First-principles data

r²SCAN on a learned potential's geometries predicts that an extra N atom in amorphous Ta4N5 (mean over cells) (remark: an unconverged hop may be higher; exchange with the host's own atoms wasn't searched, and may be easier; a learned potential made the glass) has a mean hop length along the easiest endless path of 1.4 Å.
rev-vdW-DF2 predicts that a 6-layer stack of InSe in AbbA BccB AbbA BccB AbbA BccB stacking (site letters run upward through the stack, cations lowercase and anions uppercase) (remark: not checked against measurements) has a calculated band gap of 0.47 eV.
transition-state theory on optB88-vdW//r²SCAN+rVV10 predicts that MoCl5 adsorbed on a full inhibitor layer of acetylacetone (enol) (bound by Hacac + OH* → C5H7O2* + H2O; 3.1 per nm²) on amorphous Ta2O5 with 4.7 OH per nm² (1.27 nm² cell, gas at 10 Pa) (remark: not checked against measurements; one patch of a glass that a learned potential made; the slab has a lower form; with estimated vibrations) has a log10 of the equilibrium fractional coverage by the intact molecule, ignoring reactions (400 °C) of -5.2.
ωB97M-V/SMD//B3LYP-D4 predicts that the second intermediate in the aqueous cleavage of the Ti-N bond of Ti(OH)3-NHTi(OH)3 (a cluster model of the oxidised surface of a nitride of Ti) by Cl⁻ (3 further explicit waters, etchant at 1 mol/L, a path on which the metal first binds the new group; at this point: with the bond whole and a new group other than water on the metal) has a Ti-N Wiberg bond order (bond to the leaving group) of 0.46, an intrinsic atomic orbital charge on the central Ti of 1.32 e, an intrinsic atomic orbital charge on the leaving N of -0.95 e and a Ti-Cl Wiberg bond order (new bond) of 0.61.
rev-vdW-DF2 predicts that the reaction Al(EtCp)(CH3)2* → Al(CH3)2* + (EtCp)* on Al/Co-terminated CoAl(110) (remark: this method missed its lab check; only an estimate, as no saddle converged) has an activation barrier from the adsorbed reactant of 0.26 eV and an energy of the transition state relative to the gas-phase reactant of -2.42 eV.
RPBE gives the Σ3 (110)/(114) [1-10] asymmetric tilt GB in bcc Ta (remark: the same calculation in r2SCAN missed its lab check; may depend on the cell's size) a grain boundary energy of 0.993 J/m².
r²SCAN-D4//ωB97X-D3(BJ) predicts that the electron-induced heterolysis LaBr2(NH2) → LaBr2⁺ + NH2⁻ in the gas phase (remark: not checked against measurements) has a thermochemical threshold energy at 0 K of 9.46 eV.
optB88-vdW//rev-vdW-DF2 gives the reaction chd* → cyclo[CH2CHCHCHCHCH]* + H* on Mo/N-terminated β-Mo2N(001) (chd: 1,3-cyclohexadiene) (remark: not checked against measurements) a reaction energy (each species adsorbed separately) of -0.23 eV.
RPBE-D3//r²SCAN+rVV10 predicts that SF6 adsorbed on Si(100)-(2×1), with one NH2 and one H on each dimer, and every NH2 on the same side of the row (coverage 0.85 per nm², intact) (remark: not checked against measurements; at best metastable, as a reacted form is lower in r2SCAN+rVV10) has an adsorption energy (negative if bound) of -0.18 eV.
RPBE//rev-vdW-DF2 gives dissociation of adsorbed SiHF2 into SiF2* and H* on Si-terminated TaSi2(10-12) an activation barrier from the adsorbed reactant of 0.30 eV.
harmonic transition-state theory on rev-vdW-DF2 predicts that the reaction chd* → cyclo[CH2CHCHCHCHCH]* + H* on Ru(0001) precovered with 1.9 (EtCp) per nm² (1.59 nm² cell, chd: 1,3-cyclohexadiene) (remark: this method missed its lab check on clean surfaces' barriers; may be too fast, as any rise to the separated fragments isn't counted) has a log10 of the forward rate constant in s⁻¹ (200 °C) of 11.1, a log10 of the forward rate constant in s⁻¹ (300 °C) of 11.4 and a log10 of the forward rate constant in s⁻¹ (400 °C) of 11.6.
RPBE on r²SCAN+rVV10 geometries gives a short-circuited W(110)/Hf0.5Zr0.5O2(001)/W(110) capacitor with a polar Pca2_1 film (8 cation planes thick, ordered alloy, bcc W strained to fit the film, abrupt single-domain model, polarization counted from cubic fluorite, with 1/6 O removed for each outermost cation at its top interface, at the top electrode) (remark: the same calculation in r2SCAN+rVV10 missed its lab check; includes any change in the interface's bonding) a change in the electron barrier on polarization switching (pointing away from the electrode minus toward it) of -0.16 eV.
r²SCAN+rVV10 gives monoclinic (P21/c) ZrO2 with Cd on 9.38% of the cation sites and compensating vacancies on 4.69% of the O sites (stress-free, one quasi-random Zr29Cd3O61 cell) a mean Born effective charge of Cd of 2.50 e, a mean Born effective charge of Zr of 5.23 e and a mean Born effective charge of O of -2.61 e.
r²SCAN ΔSCF on r²SCAN+rVV10 geometries predicts that an F atom (in C4F6; bonded to C, and to Ti of the surface; one of 2 alike) of reacted octafluorocyclobutane (split into C4F6 (on Ti) and 2 × F (on Ti)) on bare TiN(100) (coverage 0.86 per nm²) (remark: its lab check passed, but had no case like this; other products may be lower) has a core-level F 1s binding energy (from the Fermi level, calibrated to one measured line) of 688.62 eV.
r²SCAN with semicore states predicts that an O atom (bonded to 2 In, 1 Ga and 1 Zn at 1.90 to 2.28 Å) in amorphous InGaZnO4 (cooled at 270 K/ps) (defect-free, quenched sample 7) (remark: such values missed their lab check; a learned potential made the glass; the sign means little, as η is near 1) has a quadrupole coupling C_Q of ¹⁷O of 1.98 MHz.
transition-state theory with Eckart tunneling on ωB97M-V//ωB97X-D3(BJ) predicts that the gas-phase reaction of CuCl with SiCl3 to give atomic copper and SiCl4 (remark: not checked against measurements; in ωB97M-V at 300 °C it's limited by collisions, so only an upper bound; overstated, as the saddle lies below the reactants) has a log10 of the reaction probability per collision (100 °C, high-pressure limit) of 0.0, a log10 of the reaction probability per collision (200 °C, high-pressure limit) of 0.0, a log10 of the reaction probability per collision (300 °C, high-pressure limit) of -0.1 and a log10 of the reaction probability per collision (400 °C, high-pressure limit) of -0.3.